rev-vdW-DF2 gives H2 adsorbed on Al-terminated Al3Ti(110) precovered with 21.4 H per nm² (1.4 nm² cell) a H-H bond length within the adsorbate of 0.75 Å.